Computed values

Task: estimate the rev-vdW-DF2 result for Ta((CH3)3CN)(N(CH3)2)3 adsorbed on Al-terminated Al3Ta(110).
Answer: closest Ta(ads)–Al(surf) contact 2.88 Å, shortest bond from adsorbate Ta to surface Ta 2.96 Å, closest N(ads)–Al(surf) contact 1.97 Å, r_max(C–C), adsorbate-internal bonds 1.55 Å, maximum Ta-N bond length within the adsorbate 2.34 Å and maximum C-N bond length within the adsorbate 1.50 Å